Simulation summary

At the AM05 level, tetragonal BaCoRhAs2 in #119 shows a N(E) within ~0.4 eV of EF of 0.787 states/eV per atom. According to LDA (VWN), LiCoIrSi in P3m1 (3 + 3 superlattice) has a N(E) within ~0.4 eV of EF of 0.542 states/eV per atom. At the vdW-DF-cx level, NbCd3 in Pm-3m shows a N(E) within ~0.4 eV of EF of 0.481 states/eV per atom. According to HSE12s, hexagonal NpAlGa in #191 (1 + 1 superlattice) has a N(E) within ~0.4 eV of EF of 0.453 states/eV per atom, a spin polarisation near the Fermi level of 10.32 % and a largest single-site spin moment (m_max) of 3.812 Bohr magnetons. According to r2SCAN, trigonal MgCo2Zn3Si2 in #156 has a N(E) within ~0.4 eV of EF of 0.293 states/eV per atom. According to r2SCAN-L, hcp Y in P63/mmc has a N(E) within ~0.4 eV of EF of 1.722 states/eV per atom. According to SCAN+rVV10, trigonal niobium subcarbide in #164 has a N(E) within ~0.4 eV of EF of 0.420 states/eV per atom. According to TM, HfTiPd2Ni2Al2 in Pmn21 (2 + 2 superlattice) has a N(E) within ~0.4 eV of EF of 0.673 states/eV per atom. According to OFR2, orthorhombic W2CoIr in #51 (1 + 1 superlattice) has a N(E) within ~0.4 eV of EF of 0.822 states/eV per atom. At the PBEsol level, trigonal In2Ga2N3As in #156 shows a N(E) within ~0.4 eV of EF of 0.087 states/eV per atom. At the r2SCAN level, orthorhombic VWB4 in #51 (2 + 2 superlattice) shows a N(E) within ~0.4 eV of EF of 0.427 states/eV per atom. According to PBEsol, Zr2Si in P4/nmm has a N(E) within ~0.4 eV of EF of 0.687 states/eV per atom, a G_VRH of 66.90 GPa, a Young's modulus (Voigt–Reuss–Hill average) of 171.0 GPa, a C11 of 174.9 GPa, a C12 of 119.9 GPa and a C13 of 70.46 GPa. According to PBEsol+SOC, tetragonal Co4LiGaGe2 in #129 (2 + 2 superlattice) has a N(E) within ~0.4 eV of EF of 0.571 states/eV per atom, a largest single-site spin moment (m_max) of 0.372 Bohr magnetons and a max. abs. orbital moment on a single atom of 0.021 Bohr magnetons. At the r2SCAN level, WC-type tantalum mononitride shows a N(E) within ~0.4 eV of EF of 0.040 states/eV per atom. According to HISS, monoclinic Ti2TaNb in #11 (2 + 2 superlattice) has a N(E) within ~0.4 eV of EF of 0.937 states/eV per atom. At the PBEsol level, Zr4Co4NiPd in Pmmn (2 + 2 superlattice) shows a N(E) within ~0.4 eV of EF of 1.056 states/eV per atom.